DFT results

GaFe2As in P21, no. 4, +1% (001) biaxial strain / LDA / computed band gap Eg: 0.00 eV
MoPtS2Te2, sheet / PBE / computed band gap Eg: 0.00 eV